[r²SCAN ΔSCF on r²SCAN+rVV10 geometries] bare AlN(10-10), surface Al atom (bonded to 3 N, and to Cl of the adsorbate; 0.1 Å below the adsorbate-free surface's top heavy atom; one of 3 alike) beside reacted Si2Cl6 (split into Cl4Si2 (on Al and N) and 2 × Cl (on Al)), coverage 1.08 per nm² (remark: its lab check passed, but had no case like this; its calibration, in a metal, may not carry over; other products may be lower): core-level Al 2p3/2 binding energy (from the vacuum level of the adsorbate-free surface, calibrated to one measured line) = 78.11 eV
[PBEsol ΔSCF on r²SCAN+rVV10 geometries] bare Al(111) slab, surface Al atom (bonded to 9 Al, and to Co of the adsorbate; 0.1 Å above the adsorbate-free surface's top heavy atom) beside the adsorbed product of the step CoCp2 → Co(C5H5)* + C5H5*, at a coverage of 0.91/nm² (remark: its lab check passed, but had no case like this; the product may have lower forms): core-level Al 2p3/2 binding energy (from the Fermi level, calibrated to one measured line) = 72.86 eV, core-level Al 2p3/2 binding-energy shift (relative to the substrate's own line) = 0.21 eV
[r²SCAN ΔSCF on r²SCAN+rVV10 geometries] clean α-Al2O3(0001), surface Al atom (bonded to 3 O, and to N of the adsorbate; 0.6 Å above the adsorbate-free surface's top heavy atom) beside the adsorbed product of the step NH3 → NH2* + H* (NH3 dissociates at a bond to H), at a coverage of 0.73/nm² (remark: its calibration, in a metal, may not carry over; the product may have lower forms): core-level Al 2p3/2 binding energy (from the vacuum level of the adsorbate-free surface, calibrated to one measured line) = 78.08 eV
[r²SCAN ΔSCF on r²SCAN+rVV10 geometries] bare Rh(111), Al atom (in C2H6Al; bonded to 2 C, and to 3 Rh of the surface) of the adsorbed product of the step AlMe3 → AlMe2* + Me*, coverage 1.01 per nm² (remark: its lab check passed, but had no case like this; its calibration, in a metal, may not carry over; the product may have lower forms): core-level Al 2p3/2 binding energy (from the Fermi level, calibrated to one measured line) = 72.55 eV
[r²SCAN ΔSCF on r²SCAN+rVV10 geometries] Si0.5Ge0.5(100) with all dimers as OH–Si–Ge–H, alternating in orientation along the row, Al atom (in C2H6Al; bonded to 2 C, and to O of the surface) of reacted AlMe3 (split into C2H7AlO (with OH from the slab, with no bond to the surface) and CH3 (on Si)), at a coverage of 0.82/nm² (remark: its lab check passed, but had no case like this; one random arrangement of the alloy; its calibration, in a metal, may not carry over; other products may be lower): core-level Al 2p3/2 binding energy (from the vacuum level of the adsorbate-free surface, calibrated to one measured line) = 77.82 eV
[r²SCAN ΔSCF on r²SCAN+rVV10 geometries] pristine monoclinic HfO2(001), Al atom (bonded to 3 C, and to O of the surface) of intact adsorbed AlEt3, at a coverage of 0.95/nm² (remark: its lab check passed, but had no case like this; the surface is metastable, as it has a lower form; its calibration, in a metal, may not carry over; at best metastable, as a reacted form is lower): core-level Al 2p3/2 binding energy (from the vacuum level of the adsorbate-free surface, calibrated to one measured line) = 78.07 eV
[PBEsol ΔSCF on r²SCAN+rVV10 geometries] bare β-Si3N4(0001), Al atom (in C4H10AlO; bonded to O and C, and to 3 N of the surface) of the adsorbed product of the step AlMe2(OiPr) → AlMe(OiPr)* + Me*, coverage 0.67 per nm² (remark: its lab check passed, but had no case like this; the surface is metastable, as it has a lower form; its calibration, in a metal, may not carry over; the product may have lower forms): core-level Al 2p3/2 binding energy (from the vacuum level of the adsorbate-free surface, calibrated to one measured line) = 79.72 eV
[PBEsol ΔSCF on r²SCAN+rVV10 geometries] bare Pt(111), Al atom (in C4H10AlO; bonded to O and C, and to 2 Pt of the surface) of the adsorbed product of the step AlMe2(OiPr) → AlMe(OiPr)* + Me*, coverage 0.94 per nm² (remark: its lab check passed, but had no case like this; the program warned about the relaxation's electronic state; its calibration, in a metal, may not carry over; the product may have lower forms): core-level Al 2p3/2 binding energy (from the Fermi level, calibrated to one measured line) = 72.41 eV